DFT results

According to RPBE, C diffusion along the coincidence interface of Cu(111) with Mo(110) (matched at 10:8 surface cells, rotated by 5.3°, Mo strained by 0.3% and -1.7%) (remark: the same calculation in r2SCAN missed its lab check; an idealized interface) has a migration barrier of the interstitial C (along [-101]) of 0.98 eV and a migration barrier of the interstitial C (along [1-21]) of 1.22 eV. According to DFT-PBEsol, C diffusion along the coincidence interface of Cu(111) with W(110) (10:8 lattice match, 5.3° rotation, strains of -0.3% and -2.3% in W) (remark: the same calculation in r2SCAN missed its lab check; an idealized interface) has a migration barrier of the interstitial C (along [-101]) of 1.35 eV and a migration barrier of the interstitial C (along [1-21]) of 1.29 eV.